Computed values

Formula; Symmetry; System; Theory; Remark; Result; experiment
trigonal CdZn₂SeTe₂; P3m1; -; HSE06; -; calculated band gap 1.1 eV; -
monoclinic ordered ZnHf₀.₅Ti₀.₅N₂; P2/m; -; HSE06; -; highest zone-center phonon frequency of the computed cell 706.8 cm-1; -
tetragonal Mg₂YIn₅O₂; I4/mmm; -; PBEsol; -; volume 22 A^3/atom; -
tetragonal SrLu₂S₂H₄; I4/mmm; -; PBEsol+D3(BJ)+SOC; -; bulk modulus K 84 GPa; -
monoclinic Fr₃At₂IBr₃Cl₃; Cm; -; PBEsol; -; "transverse wave speed cT in a polycrystalline solid 0.991 km s⁻¹; Debye temperature from elastic constants 97.61 K"; -
monoclinic LaY₃Pd₄O₁₀; Pm; (001) in-plane biaxial strain of -1.2%; PBEsol; -; "lowest zone-centre optic mode frequency (negative when imaginary) 102.0 cm-1; average high-frequency dielectric constant 7.414; polarization-averaged long-wavelength refractive index 2.723"; -
tetragonal TaPt₂Cu; I4/mmm; -; r2SCAN+SOC; -; ΔEf -0.6 eV per atom; -
2H delafossite cuprous aluminate; -; (112̄0) in-plane biaxial strain of -3.6%; r2SCANh; -; calculated lowest direct band-gap energy E_dir 3.581 eV; -
monoclinic CaN₂Cl₂; C2/m; +2.4% (001) biaxial strain, out-of-plane dimension fixed; HSE06+D3; -; lowest zone-centre optic mode frequency (negative when imaginary) 23.61 cm-1; -
orthorhombic calcium peroxide; Cmcm; (001) in-plane biaxial strain of +3%; r2SCAN; -; calculated lowest direct band-gap energy E_dir 3.201 eV; -
rock-salt barium oxide; Fm3̄m; +1% (001) biaxial strain, out-of-plane dimension fixed; r2SCAN; -; calculated lowest direct band-gap energy E_dir 2.373 eV; unstrained BaO (NaCl type, Fm-3m): smallest direct gap = 3.98 eV (single crystal, 2 K, direct gap at X point)
trigonal NiAuBi₂; P3̄m1; -; LDA; doubtful: differences from other cells or methods may come from unequal k-meshes, smearings or other settings; lowest zone-centre optic mode frequency (negative when imaginary) 82.00 cm-1; -
B1 quicklime; -; (111) in-plane biaxial strain of -1.6%; SevenNet-l3i5 (machine-learned potential); -; "E_strain 5.058 meV per atom; average in-plane stress (tensile positive) -3.635 GPa"; -
NaCaP; F-43m; -; HSE06; -; calculated lowest direct band-gap energy E_dir 2.784 eV; -
D019 Fe₃Ga; -; +0.8% [0001] uniaxial strain; PET-OMat-S (machine-learned potential); without LO-TO splitting; ω_max(Γ) 282 cm-1; -
tetragonal BaCa₄Cd; P4/mmm; (001) in-plane biaxial strain of -1.5%; PET-OMAD-S (machine-learned potential); -; "E_strain 1.403 meV per atom; average in-plane stress (tensile positive) -0.394 GPa"; -